Formula  Symmetry  Case  Method  Remark  Result
C14H10O6U  C2/m  -  r2SCAN+rVV10  -  largest phonon frequency in the Brillouin zone 3208 cm^-1; phonon band centre 1022 cm^-1; T_D derived from the average phonon frequency 1961 K; widest gap in the phonon density of states 1535 cm^-1; zero-point vibrational energy (ZPVE) 190.1 meV/atom; specific isochoric heat capacity c_v at T = 298 K 0.618 J/(g K)
Fe2RbS3  Cmcm  T/K = 300  DFT (r2SCAN)  -  median free path of the heat carriers 9.5 nm; median speed of heat-carrying phonons 2.1 km/s; thermal-conductivity-weighted median phonon lifetime 3.6 ps
SiSeS  Ima2  -  r2SCAN+rVV10  -  largest phonon frequency in the Brillouin zone 601 cm^-1; highest LO phonon frequency at Γ 592 cm^-1; phonon band centre 260 cm^-1; T_D derived from the average phonon frequency 498 K; widest gap in the phonon density of states 42 cm^-1; zero-point vibrational energy (ZPVE) 48.3 meV/atom
ZnS  P3m1  -  DFT (r2SCAN)  -  powder d_eff 6.94 pm/V; largest nonlinear optical coefficient d with fundamental and second harmonic polarised in the same direction 11.5 pm/V; Miller's delta 0.080 pm/V
ZnMg2Se2S  Cmc21  T/K = 600  DFT (r2SCAN)  -  intragrain lattice thermal conductivity along a for a grain size of 100 nm 2.7 W/m-K; κ_L along b in a single 100 nm grain 2.9 W/m-K; single-grain lattice thermal conductivity κ_l (c axis, 100 nm grain) 3.1 W/m-K
Y2SrS4  Cmcm  -  r2SCAN+SOC  -  σ_a/τ (undoped, 900 K) 0.00029 ×10¹⁸ per Ω m s; relaxation-time-normalized electrical conductivity of the undoped crystal parallel to the b axis at 900 K 0.00014 ×10¹⁸ per Ω m s; relaxation-time-normalized electrical conductivity of the undoped crystal parallel to the c axis at 900 K 0.00010 ×10¹⁸ per Ω m s
Cr4GeSe8  F-43m  -  DFT (r2SCAN)  without LO-TO splitting  highest optical phonon frequency at Γ 291 cm^-1
Sc6TeO12  R-3  positive charge carriers (holes)  HSE06+SOC  -  Seebeck coefficient S at T = 600 K and doping concentration 1e+18 cm⁻³ 835 μV K⁻¹; Seebeck coefficient S at T = 600 K and doping concentration 1e+19 cm⁻³ 636 μV K⁻¹; Seebeck coefficient S at T = 600 K and doping concentration 1e+20 cm⁻³ 439 μV K⁻¹; Seebeck coefficient S at T = 600 K and doping concentration 1e+21 cm⁻³ 245 μV K⁻¹
As2Se2S  R3m  holes  HSE06+SOC  -  highest power factor normalised by the relaxation time at 300 K 28 ×10¹⁰ W/(m K² s); highest power factor normalised by the relaxation time at 600 K 59 ×10¹⁰ W/(m K² s); highest power factor normalised by the relaxation time at 900 K 83 ×10¹⁰ W/(m K² s)
ordered Sr0.25Ca0.75TiO3  Pm  conduction-band electrons  r2SCAN+SOC  -  Seebeck coefficient S at T = 600 K and doping concentration 1e+18 cm⁻³ -719 μV K⁻¹; Seebeck coefficient S at T = 600 K and doping concentration 1e+19 cm⁻³ -521 μV K⁻¹; Seebeck coefficient S at T = 600 K and doping concentration 1e+20 cm⁻³ -326 μV K⁻¹; Seebeck coefficient S at T = 600 K and doping concentration 1e+21 cm⁻³ -149 μV K⁻¹
ordered Mg0.5Hg0.5S  I-42d  -  DFT (r2SCAN)  -  low-frequency dielectric constant 11.9
Na2UF8  I4/mmm  -  DFT (r2SCAN)  -  Fröhlich polaron coupling constant for holes 8.53; mean longitudinal optical phonon energy 48 meV